Crystal & Space group & Method & Principal component of the electric field gradient at the gold site [×10²¹ V/m²] & Electric field gradient asymmetry η at the gold nucleus & abs(C$_Q$) for Au [MHz] & Frequency of the uppermost Au NQR line [MHz] \\
\hline
Cu$_6$AuSi$_2$ & No. 12 & DFT (r2SCAN) & -25.4 & 0.66 & 336 & 179 \\